DFT (r2SCAN) predicts that monoclinic S₃Sb₄Te₃ in P2₁/m, no. 11 has a mh* (harmonic average over directions) of 0.541 m_0. rev-vdW-DF2 predicts that a two-dimensional crystal of rhombohedral B₂O₃ (boron oxide) in R3̄c, no. 167 (4-layer-thick film) has a mh* (harmonic average over directions) of 1.273 m_0. r2SCAN+rVV10 gives skippenite (Bi2Se2Te) in R-3m a mh* (harmonic average over directions) of 0.148 m_0. DFT (r2SCAN) predicts that monoclinic AsBe₂CaP in C2/m, no. 12 has a mh* (harmonic average over directions) of 0.252 m_0. r2SCAN+rVV10 gives a two-dimensional crystal of orthorhombic CrOCl (chromium(III) oxychloride) in Pmmn, no. 59 (1 layer thick) a mh* (harmonic average over directions) of 0.887 m_0 and a highest spin magnetic moment among all atomic sites of 2.436 μ_B. DFT (PBEsol) gives triclinic Al₅As₃InP₂Sb in P1, no. 1 a mh* (harmonic average over directions) of 0.277 m_0. PBE+D4 gives monoclinic H₄MgO₄Zn in C2/m, no. 12 (remark: doubtful) a mh* (harmonic average over directions) of 1.335 m_0. mBJ predicts that monoclinic CGe₅Si₅Sn in Cm, no. 8 has a mh* (harmonic average over directions) of 0.186 m_0. DFT (PBEsol) gives a two-dimensional crystal of As₂Se₃ (arsenic triselenide) a mh* (harmonic average over directions) of 0.371 m_0. DFT (PBE) gives Pb4MoWO10 in Cm a mh* (harmonic average over directions) of 2.415 m_0 and an excess enthalpy over a mechanical mixture of C2/m Pb₂MoO₅ and C2/m Pb₂WO₅ of 0.067 meV per atom. DFT (PBE) gives monoclinic GeN₄SiSn in P2₁/m, no. 11 (remark: doubtful) a mh* (harmonic average over directions) of 1.697 m_0. optB88-vdW predicts that a two-dimensional crystal of monoclinic Bi₂SSb₂SeTe₄ in Cm, no. 8 (1 layer thick) has a mh* (harmonic average over directions) of 0.472 m_0. PBE+D3(BJ) predicts that orthorhombic BrNSn₂ in Pmn2₁, no. 31 (remark: doubtful: the gap is so narrow that the bands may be inverted) has a mh* (harmonic average over directions) of 0.825 m_0. DFT (LDA) predicts that orthorhombic GeO₈SiSn₂ in Immm, no. 71 has a mh* (harmonic average over directions) of 1.423 m_0, a Voigt–Reuss–Hill shear modulus of 124.4 GPa, a Young's modulus E in the Hill approximation of 316.6 GPa, a max. Γ phonon freq. (computed cell) of 819.6 cm⁻¹ and an excess enthalpy over a mechanical mixture of Cmmm SnSiO₄ and Cmmm SnGeO₄ of 2.617 meV per atom. PBEsol+D3(BJ) gives monoclinic GeIn₂O₇Si in Cm, no. 8 (remark: doubtful) a mh* (harmonic average over directions) of 1.978 m_0. PBE+D3(BJ) gives monoclinic Br₆Mg₂Sn in C2/m, no. 12 a mh* (harmonic average over directions) of 1.121 m_0. DFT (r2SCAN) predicts that monoclinic GeO₈Si₂Sn in P2/m, no. 10 has a mh* (harmonic average over directions) of 1.331 m_0, a Voigt–Reuss–Hill shear modulus of 159.4 GPa, a Young's modulus E in the Hill approximation of 399.6 GPa, a max. Γ phonon freq. (computed cell) of 922.5 cm⁻¹ and an excess enthalpy over a mechanical mixture of P2/m GeSi₃O₈ and P2/m GeSn₃O₈ of 75.83 meV per atom. DFT (PBEsol) predicts that orthorhombic C₃Li₂Na in Imm2, no. 44 has a mh* (harmonic average over directions) of 2.560 m_0, a Voigt–Reuss–Hill shear modulus of 15.35 GPa, a Young's modulus E in the Hill approximation of 39.57 GPa, a max. Γ phonon freq. (computed cell) of 1904 cm⁻¹, an excess enthalpy over a mechanical mixture of Immm LiC and Immm NaC of 41.20 meV per atom and a Hill-averaged Poisson ratio of 0.289. DFT (PBE) gives monoclinic Al₂CdGa₂HgTe₈ in C2, no. 5 a mh* (harmonic average over directions) of 0.239 m_0. r2SCAN+rVV10 gives monoclinic Ge₄S₂SeTe in Pm, no. 6 a mh* (harmonic average over directions) of 0.334 m_0. r2SCAN+D3(BJ) predicts that rhombohedral GaInS₂ in R3m, no. 160 has a mh* (harmonic average over directions) of 0.351 m_0. DFT (LDA) predicts that monoclinic Al₅In₂N₈Sc in P2/m, no. 10 (remark: doubtful) has a mh* (harmonic average over directions) of 0.665 m_0. DFT (r2SCAN) gives a two-dimensional crystal of MnP₂SSe₅Sn (remark: doubtful) a mh* (harmonic average over directions) of 0.514 m_0. DFT (PBEsol) gives monoclinic AlGaN₄Zn₃ in Cc, no. 9 a mh* (harmonic average over directions) of 1.029 m_0.